DFT results

crystal	symmetry	system	functional	remark	result
CuPt-ordered Ga2AsP	R3m	-	r²SCAN	-	shallow-donor binding energy in the hydrogenic effective-mass approximation 11.9 meV; donor Bohr radius 48.6 Å; ε_static (point-charge screening) 12.4
orthorhombic Al5Sb3Te3	#25	-	G0W0@r²SCAN (with r²SCAN's spin-orbit coupling added)	-	calculated minimum direct band gap (G0W0+SOC) 1.94 eV; calculated Eg,dir − Eg (G0W0+SOC) 0.04 eV
monoclinic Ag2HgF5	#15	-	r²SCAN	-	density 7.05 g/cc; energy above the lowest-energy combination of other phases 29 meV atom⁻¹; atomization energy per atom 2.69 eV/atom; DOS at the Fermi level 0.11 per eV per atom
cubic Li3Au	#225	-	r²SCAN+rVV10	-	calculated Eg 0.0 eV
Li5Fe3Ti2O10	P-1	ion: O, by: vacancy, directions: 1	r²SCAN+U (on a learned potential's structures, which DFT didn't relax again where its forces were small, with any size correction from that potential's own relaxations)	here with no correction for the supercell's size	Em(V_O) along the lowest-barrier path 1.79 eV
double perovskite lanthanum magnesium titanate	-	-	r²SCAN	-	magnetization M 0.0 μB/atom
Dy4Hg	I4/mmm	-	r²SCAN	-	elastic shear modulus 25 GPa; Young's modulus (Y) 65 GPa
tetragonal Hf2Mo3Si4	#92	-	r²SCAN	-	mean atomic volume 15 Å^3/atom